{"formula": "bond-breaking step MoF6* → MoF5* + F* on fluorine-precovered molybdenum (321), 10.8 F nm⁻²", "case": "surface cell area 1.11 nm²", "xc": "rev-vdW-DF2", "Mo-F distance in the transition state (breaking bond) [Å]": 2.76, "magnitude of the transition state's imaginary frequency (rigid slab) [cm-1]": 32, "net Bader charge on the adsorbate in the transition state [e]": -0.97, "zero-point correction to the forward barrier [eV]": 0.00}